Computed values

DD-PBE0 on HSE06 geometries predicts that the complex formed by an oxygen-site vacancy and copper substituting for zinc (V_{O}–Cu_{Zn}) in zincite (ZnO) (charge 0, spin 1/2, about Cs symmetry, nucleus: Zn with 4 O at 1.96 to 2.00 Å, 3.19 Å from the atom with the most spin) (remark: this charge is never the stable one) has a ⁶⁷Zn electric quadrupole coupling e²qQ/h of 4.42 MHz and an integrated spin magnetization in the atom's Voronoi volume of 0.003 electrons. HSE06 gives the complex formed by zinc substituting for gallium and cadmium substituting for gallium (Zn_{Ga}–Cd_{Ga}) in zincblende GaP (charge -1, spin 1/2, about Cs symmetry, nucleus: Zn with 4 P at 2.34 to 2.39 Å, part of the defect, 2.36 Å from the atom with the most spin) a ⁶⁷Zn electric quadrupole coupling e²qQ/h of 12.9 MHz, a quadrupole asymmetry parameter of 0.30, an integrated spin magnetization in the atom's Voronoi volume of 0.027 electrons, an atomic s spin population ρs (PAW sphere) of -0.003 electrons, a p contribution to the site's PAW-sphere spin magnetisation of 0.010 electrons and a d-orbital spin population in the atom's PAW sphere of 0.013 electrons.